{"formula": "CaMnP2", "sg": "Amm2", "xc": "r2SCAN", "net spin moment [μ_B/atom]": 0.00}
{"formula": "Li1 P2 Se6 Ti1", "sg": "R3, rhombohedral", "xc": "r2SCAN+rVV10", "remark": "the magnetic order is undecided", "net spin moment [μ_B/atom]": 0.10}
{"formula": "Au1 Li1 Se4", "sg": "P2₁/m, monoclinic", "xc": "r2SCAN+rVV10", "net spin moment [μ_B/atom]": 0.00}
{"formula": "Al1 Mo1 Zr1", "sg": "Cmcm, orthorhombic", "xc": "r2SCAN", "net spin moment [μ_B/atom]": 0.00}
{"formula": "B2 C3 Lu3 Ni2", "sg": "I4/mmm, tetragonal", "xc": "r2SCAN", "net spin moment [μ_B/atom]": 0.00}
{"formula": "La2O2(O2)", "sg": "C2/m", "xc": "r2SCAN", "net spin moment [μ_B/atom]": 0.00}
{"formula": "Ac2 Fe1 Ni1 O6", "sg": "R3̄, rhombohedral", "xc": "r2SCAN+U", "net spin moment [μ_B/atom]": 0.60}
{"formula": "Al1 Pd1 Th1", "sg": "P6̄2m, hexagonal", "xc": "r2SCAN", "net spin moment [μ_B/atom]": 0.00}
{"formula": "matlockite-type SrBrF", "sg": "P4/nmm", "xc": "PBE0", "net spin moment [μ_B/atom]": 0.00}
{"formula": "Na3Li2AlSi2O8", "sg": "Cmce", "xc": "r2SCAN", "net spin moment [μ_B/atom]": 0.00}
{"formula": "Ba1 Br6", "sg": "I4/mcm, tetragonal", "xc": "r2SCAN", "net spin moment [μ_B/atom]": 0.00}
{"formula": "Au1 N1 Th1", "sg": "I4₁/amd, tetragonal", "xc": "r2SCAN", "net spin moment [μ_B/atom]": 0.00}
{"formula": "Ag2 Cl10 Cs7", "sg": "I4̄m2, tetragonal", "xc": "r2SCAN+rVV10", "remark": "the magnetic order is undecided", "net spin moment [μ_B/atom]": 0.04}
{"formula": "RaThBr6", "sg": "R-3", "xc": "r2SCAN", "net spin moment [μ_B/atom]": 0.00}
{"formula": "BaAl₂H₈ (barium tetrahydroaluminate)", "sg": "R3̄m, rhombohedral", "xc": "r2SCAN", "net spin moment [μ_B/atom]": 0.00}
{"formula": "Al1 Fe4 Zr1", "sg": "F4̄3m, cubic", "xc": "r2SCAN", "net spin moment [μ_B/atom]": 1.25}
{"formula": "kieserite-type NiSeO₄·H₂O", "xc": "r2SCAN+U", "net spin moment [μ_B/atom]": 0.00}
{"formula": "Co1 Ir1 Mn1 Sb1", "sg": "F4̄3m, cubic", "xc": "r2SCAN", "net spin moment [μ_B/atom]": 1.50}
{"formula": "BAsH2", "sg": "P3m1", "xc": "r2SCAN", "net spin moment [μ_B/atom]": 0.00}
{"formula": "neighborite (sodium magnesium fluoride)", "xc": "r2SCAN", "net spin moment [μ_B/atom]": 0.00}
{"formula": "Sb1 Sn1 Ti6", "sg": "Pm3̄, cubic", "xc": "PBE", "net spin moment [μ_B/atom]": 0.00}
{"formula": "CaNi3Mn4O12", "sg": "Im-3", "xc": "r2SCAN+U", "net spin moment [μ_B/atom]": 0.30}
{"formula": "Ag3 Au5 S4", "sg": "P1, triclinic", "xc": "r2SCAN+rVV10", "net spin moment [μ_B/atom]": 0.00}
{"formula": "Na₂BeO₂ (sodium beryllate)", "sg": "Ibam, orthorhombic", "xc": "PBE", "net spin moment [μ_B/atom]": 0.00}